Simulation summary

- MgYPd4Sn2 [#166], (10-10)-oriented surface, 6.7 Å film: HISS (remark: doubtful: it includes the strain energy of another functional's geometry) surface energy per unit area 1.30 J m⁻²